DFT results

Crystal  System  Theory  Deformation energy of the sheet [eV]
one Fe atom on free-standing monolayer 1H-MoSe2 with a vacancy of one Mo and three of its Se neighbours (cut from the upper face)  at the transition state for passing through  r2SCAN+rVV10  0.70